Simulation summary

PBEsol predicts that HfMoRu2N2 (space group P4mm) has a density of states within about 0.2 eV of the Fermi level of 0.762 states/eV per atom.

r2SCAN gives InPtRuSb (space group #8) (under biaxial strain of +1.2% in the (001) plane) a density of states within about 0.2 eV of the Fermi level of 0.426 states/eV per atom, an energy relative to the unstrained cell of 4.298 meV/atom and a mean in-plane stress, positive in tension of 2.908 GPa.

LAK gives NbO6RuSr2 (space group #123) a density of states within about 0.2 eV of the Fermi level of 0.190 states/eV per atom, a spin polarisation near the Fermi level of -83.60 % and a largest spin moment on one atom of 0.894 μB.

PBE gives ordered Ta0.5Nb0.5C (space group #187) a density of states within about 0.2 eV of the Fermi level of 0.843 states/eV per atom and a mean Fermi velocity of 3.438 10⁵ m/s.

LDA predicts that rocksalt CeP (remark: doubtful) has a density of states within about 0.2 eV of the Fermi level of 2.655 states/eV per atom and a spin polarisation near the Fermi level of 95.48 %.

rev-vdW-DF2 predicts that PbZrS3 (space group R3m) (remark: doubtful) has a density of states within about 0.2 eV of the Fermi level of 0.109 states/eV per atom.

PBE predicts that ordered Ga0.5Al0.5 (space group #166) (under biaxial strain of +3% in the (10-10) plane) has a density of states within about 0.2 eV of the Fermi level of 0.408 states/eV per atom and a mean in-plane stress, positive in tension of 0.110 GPa.

PBEsol predicts that Al3CuNiRu (space group #156) has a density of states within about 0.2 eV of the Fermi level of 0.509 states/eV per atom, a Drude plasma energy (mean over directions) of 5.341 eV, a Drude plasma energy (in the basal plane) of 5.338 eV, a Drude plasma energy (along c) of 5.347 eV, a resistivity times mean free path, ρλ (mean over directions) of 9.507 10⁻¹⁶ Ω m² and a resistivity times mean free path, ρλ (in the basal plane) of 9.427 10⁻¹⁶ Ω m².

r2SCAN predicts that SrCu2Ga (space group R-3m) has a density of states within about 0.2 eV of the Fermi level of 0.447 states/eV per atom and a mean Fermi velocity of 6.560 10⁵ m/s.

rSCAN gives ScBN2 (space group P-3m1) (on the lattice of AlBN2) (remark: doubtful) a density of states within about 0.2 eV of the Fermi level of 0.490 states/eV per atom.

TPSS gives Ga2AlNAs2 (space group P3m1) a density of states within about 0.2 eV of the Fermi level of 0.101 states/eV per atom.

r2SCAN gives ordered In0.5Ga0.5As0.5Sb0.5 (space group #160) (under biaxial strain of +2.4% in the (0001) plane) a density of states within about 0.2 eV of the Fermi level of 0.084 states/eV per atom.

LDA predicts that AgAlCuPt (space group #47) (+2% (001) biaxial strain, out-of-plane dimension fixed) has a density of states within about 0.2 eV of the Fermi level of 0.378 states/eV per atom, a mean Fermi velocity of 6.887 10⁵ m/s, an energy relative to the unstrained cell of 13.41 meV/atom and a mean in-plane stress, positive in tension of 7.487 GPa.

r2SCAN+D3(BJ) gives AuIn2Sb2 (space group #2) a density of states within about 0.2 eV of the Fermi level of 0.344 states/eV per atom.

PBE gives AsCdPSn (space group #160) (under uniaxial strain of -2.4% in the [0001] direction) a density of states within about 0.2 eV of the Fermi level of 0.213 states/eV per atom and a mean Fermi velocity of 3.531 10⁵ m/s.

LDA gives TaTe4W (space group #187) (under biaxial strain of +3% in the (0001) plane) a density of states within about 0.2 eV of the Fermi level of 0.516 states/eV per atom.

rSCAN predicts that TaMoNbWN4 (space group Pmm2) (+4.5% shear strain between [100] and [010]) has a density of states within about 0.2 eV of the Fermi level of 0.382 states/eV per atom.

LDA (VWN) gives Co5Pd (space group #187) a density of states within about 0.2 eV of the Fermi level of 0.950 states/eV per atom, a spin polarisation near the Fermi level of -63.46 % and a largest spin moment on one atom of 1.764 μB.

SCAN predicts that Ge3Si3VW2 (space group #8) (under biaxial strain of -1.5% in the (001) plane) has a density of states within about 0.2 eV of the Fermi level of 0.308 states/eV per atom.

revTPSS predicts that HfTe2 (space group #164) has a density of states within about 0.2 eV of the Fermi level of 0.296 states/eV per atom.

PBE predicts that FePt2Ni (space group P4/mmm) (-2% uniaxial strain along [001]) has a density of states within about 0.2 eV of the Fermi level of 0.771 states/eV per atom, a mean Fermi velocity of 3.759 10⁵ m/s, a spin polarisation near the Fermi level of -53.82 % and a largest spin moment on one atom of 3.111 μB.

PBE predicts that Ge2IrNi (space group #26) has a density of states within about 0.2 eV of the Fermi level of 0.303 states/eV per atom.

PBEsol predicts that MnSe (space group #194) (remark: not the ground state) has a density of states within about 0.2 eV of the Fermi level of 0.738 states/eV per atom, a mean Fermi velocity of 3.456 10⁵ m/s and a largest spin moment on one atom of 3.636 μB.

LDA predicts that Ge2Ga2Se5 (space group P-3m1) has a density of states within about 0.2 eV of the Fermi level of 0.189 states/eV per atom, an elastic constant C11 of 68.46 GPa, an elastic constant C12 of 75.28 GPa, an elastic constant C13 of 21.35 GPa, an elastic constant C33 of 45.49 GPa and an elastic constant C44 of 3.45 GPa.

LDA predicts that CuGd (space group #221) (remark: doubtful) has a density of states within about 0.2 eV of the Fermi level of 0.923 states/eV per atom and a spin polarisation near the Fermi level of -17.58 %.

vdW-DF gives Se2Te4Ti3 (space group #156) (uniaxially strained by +4.5% along [11-20], zero transverse strain) a density of states within about 0.2 eV of the Fermi level of 0.388 states/eV per atom.

PBEsol gives C2Co3Li2Ni3 (space group #115) a density of states within about 0.2 eV of the Fermi level of 0.739 states/eV per atom, a spin polarisation near the Fermi level of -58.67 % and a largest spin moment on one atom of 0.440 μB.

PBEsol gives Al3MoTi4 (space group #8) (under biaxial strain of -2% in the (100) plane) (remark: doubtful: the average over energy may be far from the value at the Fermi level itself, and can even change the other way) a density of states within about 0.2 eV of the Fermi level of 0.812 states/eV per atom.

PBE gives BaPt5 (space group P6/mmm) (+0.75% biaxial strain in the (0001) plane) a density of states within about 0.2 eV of the Fermi level of 0.666 states/eV per atom, an energy relative to the unstrained cell of 1.189 meV/atom and a mean in-plane stress, positive in tension of 1.441 GPa.

revPBE predicts that AlO3V (space group #155) (uniaxially strained by +3% along [11-20], zero transverse strain) has a density of states within about 0.2 eV of the Fermi level of 0.505 states/eV per atom, a spin polarisation near the Fermi level of 100 % and a largest spin moment on one atom of 1.835 μB.

LDA gives CGeNbTl (space group #160) a density of states within about 0.2 eV of the Fermi level of 0.410 states/eV per atom and a mean Fermi velocity of 5.761 10⁵ m/s.

LDA predicts that ordered PtS0.5Se1.5 (space group #8) (under biaxial strain of -1.6% in the (100) plane) (remark: doubtful) has a density of states within about 0.2 eV of the Fermi level of 0.204 states/eV per atom.